Simulation summary

compound  case  theory  result
[MoOF4(H2O)]⁻ anion in water  spin-1/2, in a distorted octahedral environment  B3LYP-D4/C-PCM with no outer waters  shortest Mo–F bond distance 1.949 angstrom; largest molybdenum–fluorine bond distance 1.955 angstrom; Mo–O(oxo) bond distance 1.675 angstrom; molybdenum–water bond length 2.432 angstrom
[MoO2F2(OH)]⁻ anion in water  distorted trigonal bipyramidal, singlet  B3LYP-D4/C-PCM with no outer waters  shortest Mo–F bond distance 1.954 angstrom; largest molybdenum–fluorine bond distance 1.965 angstrom; Mo–O(oxo) bond distance 1.707 angstrom; r(Mo-OH) 1.936 angstrom